Relaxed structures from a DFT study of SiH3Cl adsorbed on Ru/Si-terminated CsCl-type RuSi(110) precovered with 14.4 Si per nm²

They can include metastable forms and reference structures, such as a clean host or a free molecule. Learned potentials proposed many of the starting structures, and made any amorphous part.

A slab (ClH3Ru32Si47), relaxed in rev-vdW-DF2 with the first 32 atoms held:
83
Lattice="10.1525 0 0 -3.3842 9.5719 0 0 0 27.5" pbc="T T F"
Ru 0.846 1.196 6
Si 3.384 1.196 6
Ru 5.922 1.196 6
Si 8.46 1.196 6
Si 0 3.59 6
Ru 2.538 3.59 6
Si 5.076 3.59 6
Ru 7.614 3.59 6
Ru -0.846 5.982 6
Si 1.692 5.982 6
Ru 4.23 5.982 6
Si 6.768 5.982 6
Si -1.692 8.375 6
Ru 0.846 8.375 6
Si 3.384 8.375 6
Ru 5.922 8.375 6
Si 0 0 8.072
Ru 2.538 0 8.072
Si 5.076 0 8.072
Ru 7.614 0 8.072
Ru -0.846 2.393 8.072
Si 1.692 2.393 8.072
Ru 4.23 2.393 8.072
Si 6.768 2.393 8.072
Si -1.692 4.786 8.072
Ru 0.846 4.786 8.072
Si 3.384 4.786 8.072
Ru 5.922 4.786 8.072
Ru -2.538 7.179 8.072
Si 0 7.179 8.072
Ru 2.538 7.179 8.072
Si 5.076 7.179 8.072
Si 3.412 1.227 10.137
Ru 2.537 3.591 10.145
Si 5.085 3.612 10.133
Ru 7.607 3.583 10.123
Ru 4.228 5.978 10.149
Si 6.795 6.014 10.129
Si -1.683 8.4 10.132
Ru 0.837 8.371 10.125
Ru 5.919 8.378 10.14
Ru 0.848 1.192 10.153
Ru 5.912 1.188 10.155
Si 8.438 1.151 10.168
Si -0.022 3.546 10.167
Si 1.669 5.936 10.169
Ru -0.854 5.974 10.152
Si 3.361 8.331 10.165
Si 6.733 2.428 12.126
Si -0.042 7.22 12.13
Si 0.029 0.016 12.232
Ru 2.615 0.113 12.211
Ru 9.146 2.257 12.216
Si 1.716 2.364 12.169
Ru 4.299 2.521 12.238
Ru 0.759 4.611 12.235
Si -1.669 4.743 12.17
Si 3.417 4.804 12.239
Ru 5.998 4.904 12.197
Ru 2.375 7.045 12.215
Si 5.094 7.151 12.168
Ru -2.478 7.302 12.223
Ru 4.143 9.395 12.23
Si 1.713 9.527 12.176
Si 3.986 0.904 14.296
Si 7.361 5.692 14.269
Si 7.701 1.99 14.387
Si 1.095 3.148 14.433
Si 5.994 3.712 14.383
Si 0.918 6.743 14.378
Si 4.478 7.935 14.437
Si -0.756 8.504 14.415
Si 6.301 0.11 14.463
Si -0.217 1.19 14.465
Si 3.614 3.344 14.537
Si -0.49 4.872 14.47
Si 3.162 5.976 14.466
Si 7.006 8.145 14.516
H 5.18 5.608 17.144
H 7.056 7.089 17.682
Cl 7.657 4.246 17.851
Si 6.34 5.838 18.049
H 5.9 5.88 19.469

A slab (ClH3Ru32Si47), relaxed in rev-vdW-DF2 with the first 32 atoms held:
83
Lattice="10.1525 0 0 -3.3842 9.5719 0 0 0 27.5" pbc="T T F"
Ru 0.846 1.196 6
Si 3.384 1.196 6
Ru 5.922 1.196 6
Si 8.46 1.196 6
Si 0 3.59 6
Ru 2.538 3.59 6
Si 5.076 3.59 6
Ru 7.614 3.59 6
Ru -0.846 5.982 6
Si 1.692 5.982 6
Ru 4.23 5.982 6
Si 6.768 5.982 6
Si -1.692 8.375 6
Ru 0.846 8.375 6
Si 3.384 8.375 6
Ru 5.922 8.375 6
Si 0 0 8.072
Ru 2.538 0 8.072
Si 5.076 0 8.072
Ru 7.614 0 8.072
Ru -0.846 2.393 8.072
Si 1.692 2.393 8.072
Ru 4.23 2.393 8.072
Si 6.768 2.393 8.072
Si -1.692 4.786 8.072
Ru 0.846 4.786 8.072
Si 3.384 4.786 8.072
Ru 5.922 4.786 8.072
Ru -2.538 7.179 8.072
Si 0 7.179 8.072
Ru 2.538 7.179 8.072
Si 5.076 7.179 8.072
Si 3.412 1.227 10.137
Ru 2.537 3.59 10.143
Si 5.086 3.612 10.133
Ru 7.607 3.584 10.124
Ru 4.229 5.978 10.149
Si 6.795 6.015 10.131
Si -1.682 8.4 10.131
Ru 0.837 8.371 10.124
Ru 5.919 8.378 10.138
Si 8.437 1.15 10.169
Ru 0.847 1.192 10.153
Ru 5.913 1.188 10.155
Si -0.022 3.545 10.166
Si 1.668 5.936 10.169
Ru -0.854 5.973 10.153
Si 3.361 8.33 10.165
Si 6.731 2.43 12.13
Si -0.043 7.221 12.132
Si 0.028 0.016 12.23
Ru 2.617 0.113 12.21
Ru 9.145 2.255 12.217
Si 1.716 2.363 12.168
Ru 4.298 2.522 12.236
Ru 0.761 4.607 12.233
Si -1.668 4.741 12.171
Si 3.416 4.805 12.235
Ru 5.999 4.904 12.2
Ru 2.375 7.043 12.214
Si 5.092 7.15 12.169
Ru -2.478 7.306 12.222
Ru 4.143 9.392 12.229
Si 1.714 9.527 12.176
Si 3.995 0.917 14.296
Si 7.371 5.705 14.265
Si 7.703 1.996 14.388
Si 1.105 3.156 14.435
Si 6.004 3.733 14.399
Si 0.925 6.761 14.383
Si 4.49 7.941 14.446
Si -0.749 8.522 14.421
Si 6.308 0.112 14.461
Si -0.213 1.2 14.464
Si 3.623 3.366 14.533
Si -0.478 4.884 14.464
Si 3.168 5.987 14.462
Si 7.012 8.16 14.516
H 7.664 4.17 17.34
H -1.887 6.538 17.523
Cl 5.414 5.976 17.752
Si 7.4 5.45 18.053
H 7.599 5.286 19.517

A slab (ClH3Ru32Si47), relaxed in rev-vdW-DF2 with the first 32 atoms held:
83
Lattice="10.1525 0 0 -3.3842 9.5719 0 0 0 27.5" pbc="T T F"
Ru 0.846 1.196 6
Si 3.384 1.196 6
Ru 5.922 1.196 6
Si 8.46 1.196 6
Si 0 3.59 6
Ru 2.538 3.59 6
Si 5.076 3.59 6
Ru 7.614 3.59 6
Ru -0.846 5.982 6
Si 1.692 5.982 6
Ru 4.23 5.982 6
Si 6.768 5.982 6
Si -1.692 8.375 6
Ru 0.846 8.375 6
Si 3.384 8.375 6
Ru 5.922 8.375 6
Si 0 0 8.072
Ru 2.538 0 8.072
Si 5.076 0 8.072
Ru 7.614 0 8.072
Ru -0.846 2.393 8.072
Si 1.692 2.393 8.072
Ru 4.23 2.393 8.072
Si 6.768 2.393 8.072
Si -1.692 4.786 8.072
Ru 0.846 4.786 8.072
Si 3.384 4.786 8.072
Ru 5.922 4.786 8.072
Ru -2.538 7.179 8.072
Si 0 7.179 8.072
Ru 2.538 7.179 8.072
Si 5.076 7.179 8.072
Si 3.412 1.227 10.137
Ru 2.537 3.591 10.145
Si 5.085 3.612 10.133
Ru 7.607 3.583 10.123
Ru 4.228 5.978 10.149
Si 6.795 6.014 10.129
Si -1.683 8.399 10.132
Ru 0.837 8.371 10.125
Ru 5.919 8.378 10.14
Ru 0.848 1.192 10.153
Ru 5.912 1.188 10.155
Si 8.438 1.151 10.168
Si -0.022 3.545 10.167
Si 1.669 5.936 10.17
Ru -0.854 5.974 10.152
Si 3.361 8.331 10.166
Si 6.733 2.427 12.126
Si -0.042 7.22 12.129
Si 0.029 0.016 12.232
Ru 2.615 0.112 12.211
Ru 9.146 2.257 12.216
Si 1.716 2.364 12.169
Ru 4.299 2.521 12.238
Ru 0.759 4.611 12.235
Si -1.67 4.742 12.17
Si 3.417 4.804 12.239
Ru 5.998 4.904 12.197
Ru 2.375 7.045 12.215
Si 5.095 7.151 12.168
Ru -2.479 7.301 12.223
Ru 4.142 9.395 12.231
Si 1.712 9.526 12.176
Si 3.985 0.902 14.297
Si 7.36 5.69 14.268
Si 7.7 1.987 14.386
Si 1.094 3.146 14.433
Si 5.992 3.709 14.381
Si 0.916 6.741 14.378
Si 4.477 7.933 14.437
Si -0.758 8.502 14.414
Si 6.3 0.108 14.463
Si -0.218 1.188 14.465
Si 3.612 3.342 14.537
Si -0.492 4.87 14.469
Si 3.16 5.975 14.466
Si 7.005 8.143 14.516
H 5.196 5.546 17.149
H 7.046 7.06 17.683
Cl 7.7 4.228 17.841
Si 6.355 5.795 18.049
H 5.92 5.826 19.471

A slab (ClH3Ru32Si47), relaxed in rev-vdW-DF2 with the first 32 atoms held:
83
Lattice="10.1525 0 0 -3.3842 9.5719 0 0 0 27.5" pbc="T T F"
Ru 0.846 1.196 6
Si 3.384 1.196 6
Ru 5.922 1.196 6
Si 8.46 1.196 6
Si 0 3.59 6
Ru 2.538 3.59 6
Si 5.076 3.59 6
Ru 7.614 3.59 6
Ru -0.846 5.982 6
Si 1.692 5.982 6
Ru 4.23 5.982 6
Si 6.768 5.982 6
Si -1.692 8.375 6
Ru 0.846 8.375 6
Si 3.384 8.375 6
Ru 5.922 8.375 6
Si 0 0 8.072
Ru 2.538 0 8.072
Si 5.076 0 8.072
Ru 7.614 0 8.072
Ru -0.846 2.393 8.072
Si 1.692 2.393 8.072
Ru 4.23 2.393 8.072
Si 6.768 2.393 8.072
Si -1.692 4.786 8.072
Ru 0.846 4.786 8.072
Si 3.384 4.786 8.072
Ru 5.922 4.786 8.072
Ru -2.538 7.179 8.072
Si 0 7.179 8.072
Ru 2.538 7.179 8.072
Si 5.076 7.179 8.072
Si 3.411 1.229 10.129
Ru 2.534 3.593 10.138
Si 5.087 3.614 10.131
Ru 7.606 3.585 10.125
Si 6.796 6.013 10.138
Si -1.683 8.399 10.133
Ru 0.838 8.37 10.124
Ru 5.923 8.375 10.143
Si 8.437 1.15 10.171
Ru 0.844 1.192 10.151
Ru 5.915 1.188 10.152
Si -0.024 3.544 10.165
Si 1.669 5.936 10.168
Ru -0.857 5.975 10.155
Ru 4.232 5.978 10.153
Si 3.362 8.331 10.164
Si 6.725 2.435 12.134
Si -0.036 7.213 12.128
Si 0.031 0.02 12.239
Ru 2.615 0.121 12.2
Ru 9.142 2.258 12.218
Si 1.709 2.366 12.17
Ru 4.289 2.519 12.217
Ru 0.757 4.608 12.229
Si -1.672 4.741 12.176
Si 3.412 4.802 12.229
Ru 6.001 4.899 12.21
Ru 2.377 7.041 12.217
Si 5.1 7.149 12.168
Ru -2.468 7.311 12.241
Ru 4.145 9.392 12.229
Si 1.717 9.529 12.17
Si 3.983 0.919 14.264
Si 7.378 5.702 14.298
Si 7.688 1.977 14.389
Si 1.104 3.158 14.441
Si 6.021 3.739 14.429
Si 0.936 6.785 14.388
Si 4.483 7.944 14.433
Si -0.771 8.512 14.386
Si 6.287 0.101 14.462
Si -0.221 1.203 14.469
Si 3.633 3.378 14.512
Si -0.461 4.902 14.462
Si 3.171 5.985 14.463
Si 6.999 8.146 14.538
H 2.446 1.538 17.401
H 0.292 8.989 17.457
Cl 5.316 1.788 17.852
Si 3.524 0.763 18.073
H 3.256 0.644 19.531

A slab (ClH3Ru32Si47), relaxed in rev-vdW-DF2 with the first 32 atoms held:
83
Lattice="10.1525 0 0 -3.3842 9.5719 0 0 0 27.5" pbc="T T F"
Ru 0.846 1.196 6
Si 3.384 1.196 6
Ru 5.922 1.196 6
Si 8.46 1.196 6
Si 0 3.59 6
Ru 2.538 3.59 6
Si 5.076 3.59 6
Ru 7.614 3.59 6
Ru -0.846 5.982 6
Si 1.692 5.982 6
Ru 4.23 5.982 6
Si 6.768 5.982 6
Si -1.692 8.375 6
Ru 0.846 8.375 6
Si 3.384 8.375 6
Ru 5.922 8.375 6
Si 0 0 8.072
Ru 2.538 0 8.072
Si 5.076 0 8.072
Ru 7.614 0 8.072
Ru -0.846 2.393 8.072
Si 1.692 2.393 8.072
Ru 4.23 2.393 8.072
Si 6.768 2.393 8.072
Si -1.692 4.786 8.072
Ru 0.846 4.786 8.072
Si 3.384 4.786 8.072
Ru 5.922 4.786 8.072
Ru -2.538 7.179 8.072
Si 0 7.179 8.072
Ru 2.538 7.179 8.072
Si 5.076 7.179 8.072
Si 3.411 1.228 10.131
Ru 2.535 3.592 10.143
Si 5.085 3.613 10.133
Ru 7.606 3.584 10.126
Si 6.795 6.012 10.133
Si -1.684 8.399 10.131
Ru 0.838 8.37 10.123
Ru 5.919 8.377 10.143
Ru 0.845 1.193 10.151
Ru 5.913 1.188 10.153
Si 8.438 1.151 10.17
Si -0.023 3.546 10.167
Si 1.67 5.937 10.168
Ru -0.855 5.973 10.152
Ru 4.231 5.977 10.153
Si 3.362 8.331 10.166
Si 6.729 2.432 12.127
Si -0.036 7.213 12.122
Si 0.032 0.017 12.236
Ru 2.614 0.116 12.2
Ru 9.144 2.259 12.218
Si 1.713 2.365 12.168
Ru 4.294 2.515 12.23
Ru 0.757 4.613 12.234
Si -1.672 4.744 12.175
Si 3.416 4.802 12.238
Ru 5.999 4.901 12.209
Ru 2.377 7.045 12.216
Si 5.1 7.151 12.167
Ru -2.471 7.302 12.228
Ru 4.142 9.398 12.233
Si 1.713 9.528 12.173
Si 3.969 0.89 14.284
Si 7.359 5.68 14.294
Si 7.688 1.959 14.378
Si 1.087 3.14 14.432
Si 5.995 3.701 14.399
Si 0.926 6.754 14.381
Si 4.473 7.925 14.43
Si -0.777 8.478 14.377
Si 6.282 0.086 14.467
Si -0.224 1.179 14.468
Si 3.611 3.332 14.529
Si -0.479 4.882 14.47
Si 3.163 5.965 14.468
Si 6.992 8.119 14.522
H 2.011 0.71 17.226
H 6.933 8.711 17.566
Cl -0.565 7.573 17.924
Si -1.891 9.165 18.061
H -1.971 9.562 19.492
